Calculated properties

When indium substituting for aluminum (In_Al) (14-fold site) in ScTiNi4Al2 [#123] (1 in 8) is calculated with LDA (remark: doubtful: it includes the strain energy of another functional's geometry), the substitution energy E_sub is 0.62 eV.
We ran GAM on Al substituting for Cd in CdZnO2 [Cmmm] (1 in 8) (remark: doubtful: it includes the strain energy of another functional's geometry) and found that its substitution energy E_sub is -2.96 eV.
When potassium substituting for strontium (K_Sr) (site 2 of 2) in BaSr2Cu [#160] (1 in 14) is calculated with PBEsol, the substitution energy E_sub is 0.81 eV.
We ran r2SCAN-L on nickel substituting for cobalt (Ni_Co) in Ru3CoAl4 [#123] (1 in 4) (remark: doubtful: it includes the strain energy of another functional's geometry) and found that its substitution energy E_sub is -0.29 eV.
When selenium substituting for fluorine (Se_F) (site 1 of 3) in Cs3YF6 [#2] (1 in 18) is calculated with r2SCAN (remark: doubtful: it includes the strain energy of another functional's geometry), the substitution energy E_sub is 5.21 eV.
We ran PBEsol+D3(BJ) on aluminum substituting for germanium (Al_Ge) (site 7 of 7) in Ge7Si [#6] (1 in 28) (remark: doubtful: it includes the strain energy of another functional's geometry) and found that its substitution energy E_sub is 0.48 eV.
When cadmium substituting for aluminum (Cd_Al) (site 2 of 2) in Al2B4N5As [#146] (1 in 8) is calculated with r2SCAN, the substitution energy E_sub is 5.72 eV.
We ran r2SCAN on zinc substituting for palladium (Zn_Pd) in NbPd2 [#71] (1 in 18) and found that its substitution energy E_sub is 0.27 eV.